DFT results

NaFe2As2 in I4/mmm, No. 139
functional: r2SCAN
net magnetization: 0.0 μB/atom

Li6C3Br2 in P21/c, No. 14
functional: HSE06
V/N: 14 A^3/atom

Rb2BaPb2UO9 in P-3m1
functional: HSE06
computed band gap: 2.0 eV

NaHoSe2 in R-3m, No. 166
functional: r2SCAN+rVV10
V/N: 25 A^3/atom

rutile GeO2 in P42/mnm, temperature: 300, bands: hse06, carriers: electrons, doping: 19
functional: perturbation theory (r2SCAN)
high-frequency dielectric constant used as input to AMSET: 4.0

AgScSe2 in P-3m1, No. 164, carriers: holes
functional: PBEsol, with HSE06's band energies
ρ_acoustic/ρ_total for holes, to the nearest 5%: 0.00 %
density of states effective mass m*d of holes from HSE06 bands: 0.32 m_e

CsHf6O2(CN2)3F15 in Cm, No. 8
functional: r2SCANh
remark: without LO-TO splitting
maximum zone-center phonon frequency (no LO-TO splitting): 2260 1/cm

CuTeSeI in P21/c, temperature: 300
functional: Boltzmann equation in r2SCAN+rVV10
directionally averaged lattice thermal conductivity κL at 300 K from the r2SCAN phonon BTE: 1.13 W/(m·K)
smallest principal value of the lattice thermal conductivity tensor at 300 K from the Boltzmann transport equation with r²SCAN: 0.55 W/(m·K)
max/min LTC anisotropy at 300 K (DFT-r2SCAN + BTE): 3.22
mean relative phonon linewidth at 300 K (BTE, r2SCAN): 2.86 %
off-diagonal share of the lattice thermal conductivity at 300 K from r2SCAN Boltzmann transport: 6.39 %